## h-boron nitride, Be substituting for B, at the measured lattice, charge 0, spin 1/2, about C2v symmetry, nucleus: N with 3 B at 1.44 to 1.47 Å, 4.45 Å from the atom with the most spin
PBEsol on HSE06 geometries results
remark: the sign means little, as η is near 1
quadrupole coupling eQVzz/h of ¹⁴N: 0.77 MHz

## slab model of the tetragonal ZrO2 (101) surface (P42/nmc, free-standing, 6 cation layers), orientation referred to a 3.6 × 3.6 × 5.2 Å cell, 1×2 in-plane repeat, clean slab, 1 Si replacing Zr per 91 Å² lateral cell, dopants in the central slab layers
r2SCAN+rVV10 results
remark: not checked against measurements; the k-mesh can miss a band edge
ionisation energy (mean of both faces): 7.24 eV
electron affinity (mean of both faces): 2.83 eV
calculated band gap (counting any surface states): 4.4 eV

## HNMe2 adsorbed on α-cristobalite SiO2(101) with 4.9 Si-H per nm², coverage 0.61 per nm², intact
r2SCAN+rVV10 results
remark: not checked against measurements
adsorption energy (negative if bound): -0.43 eV

## aqueous [Mn(C2H4NO2)2(H2O)2] complex, distorted octahedral, sextet, ligand bound by 2 amine N and 2 carboxyl O; ligand, in any protonation state: glycinate
B3LYP-D4/C-PCM with no outer waters results
O-H bond length of the most positive H: 0.971 Å
zero-point energy: 488.9 kJ/mol
coordination number of Mn: 6

## β-Si3N4(0001) surface with 6.0 NH2/nm² and 6.0 NH/nm², reaction N-WCl4* + N2H4 → N-WCl3(NHNH2)* + HCl (co-reactant's ligand exchange; following N-H* + WCl5 → N-WCl4* + HCl; the grafted W is bonded to one N of the surface; one surface proton has also moved), lateral cell area of 1.50 nm²
r2SCAN+rVV10 results
zero-point correction to the activation barrier (from the adsorbed state): -0.18 eV
zero-point correction to the transition-state energy (relative to the separated reactants): -0.09 eV
zero-point correction to the adsorption energy before reaction: 0.10 eV
zero-point correction to the reaction energy (from the separated reactants to the separated products): -0.11 eV

## Si(111) surface with each topmost Si atom bonded to one H atom, etch step (*Si)3SiBr + HCl(g) → (*Si)2SiBrCl + *SiH (HCl breaking the Si-Si back bond), 1.15 nm² slab model
r2SCAN+rVV10 results
remark: its k-points omit Γ, so the gap may be too wide
highest occupied level of the slab (before the step, relative to vacuum): -5.25 eV
lowest unoccupied level of the slab (before the step, relative to vacuum): -3.82 eV

## 4H-silicon carbide, complex formed by Ga substituting for Si and vanadium substituting for Si, 4H polytype, charge -1, spin 1/2, on the hexagonal site of Si and the quasi-cubic site of Si, about Cs symmetry, nucleus: Si with 4 C at 1.84 to 1.90 Å, 3.12 Å from the atom with the most spin, mean of 2 alike
r2SCAN on HSE06 geometries results
remark: the isotropic part lacks core polarization
isotropic ²⁹Si hyperfine coupling a: -32.4 MHz
axial ²⁹Si hyperfine coupling b (A∥ = a + 2b): -1.66 MHz

## the aqueous oxidation of the Si-H bond of SiH2(NH2)-H (a cluster model of hydrogen-rich nitride or polysilazane) by HO2⁻, 3 further explicit waters, etchant at 1 mol/L, multistep oxidation
ωB97M-V/SMD//B3LYP-D4 results
remark: this method missed its lab check; no saddle was found, so a constrained structure stands in for it
Gibbs energy of the first transition state relative to the separated reactants (Si-O forms, 25 °C): 27.0 kJ/mol